{"formula": "substitutional indium (In_Hf) near the interface in an amorphous HfO₂-on-In₂O₃ stack, both layers amorphous", "case": "z = 0.4 Å into a-HfO₂ (z = 0 at interface 1), bonding neighbors: 6 O", "xc": "HSE", "remark": "one site in one model; involves a charge at which the stack's own anions bond to each other; not converged with the cell's size; this method missed its lab check", "E_t − E_v (+1/-1), a-In₂O₃ [eV]": 1.52, "E_C − E_t (+1/-1, a-In₂O₃) [eV]": 0.52, "E_t − E_v (+1/-1), a-HfO₂ [eV]": 1.81, "E_C − E_t (+1/-1, a-HfO₂) [eV]": 3.74}